According to one-shot HSE06 on r2SCAN+rVV10 orbitals and geometries, an m-HfO2 (101) slab in vacuum (P21/c, 7 cation layers) (clean slab) (remark: not checked against measurements; the k-mesh can miss a band edge) has an energy from the valence band maximum to the vacuum level (average of both surfaces) of 7.25 eV, an EA (average of both surfaces) of 1.55 eV and a theoretical bandgap energy (counting any surface states) of 5.7 eV. According to one-shot HSE06 on r2SCAN+rVV10 orbitals and geometries, a vacuum-separated ZrO2 (101) slab containing 5 cation planes and constructed from the tetragonal structure (space group P42/nmc) (Miller indices based on a 3.6 × 3.6 × 5.2 Å unit cell, replacement of 3 O with 2 N, 1 such per 45 Å² cell on each surface) (remark: not checked against measurements; it may have no barrier to the lower form; only metastable; the k-mesh can miss a band edge) has an ionization energy of the surface with the higher vacuum level of 6.81 eV, an ionization potential (IP) at the face with the lower vacuum level of 6.46 eV, an electron affinity χ on the side with the higher vacuum level of 2.10 eV, an EEA on the low-vacuum-level side of the slab of 1.74 eV and a theoretical bandgap energy (counting any surface states) of 4.7 eV. According to r2SCAN+rVV10, a free-standing (10-10) film of 7 cation layers cut from wurtzite (P63mc) AlN (bare) (remark: not checked against measurements; the k-mesh can miss a band edge) has an energy from the valence band maximum to the vacuum level (average of both surfaces) of 5.84 eV, an EA (average of both surfaces) of 2.62 eV and a theoretical bandgap energy (counting any surface states) of 3.2 eV. At the one-shot HSE06 on r2SCAN+rVV10 orbitals and geometries level, a freestanding (100)-oriented Hf0.5Zr0.5O2 thin film 6 cation layers thick, cut from the ferroelectric orthorhombic Pca2_1 phase (polarization along c, alternating Hf and Zr planes, 1 O replaced by NH per 26 Å² cell on each surface) (remark: not checked against measurements; sensitive to the arrangement of H; the k-mesh can miss a band edge) shows an IP of the P+ surface of 6.10 eV, an E_vac − E_VBM at the negative polar surface of 6.32 eV, a P+ surface electron affinity of 2.08 eV, an Eea (negatively polarised face) of 2.30 eV and a theoretical bandgap energy (counting any surface states) of 4.0 eV. According to r2SCAN+rVV10, anatase TiO2 (112) (bulk I41/amd, free-standing slab, 6 cation layers) (29 Å² surface cell, 3 H2O added to each of the top and bottom faces) (remark: the same calculation in HSE06 missed its lab check; some molecules are loosely bound and turn easily; sensitive to the arrangement of H; the k-mesh can miss a band edge) has an IP (bulk VBM, average of both sides) of 7.07 eV.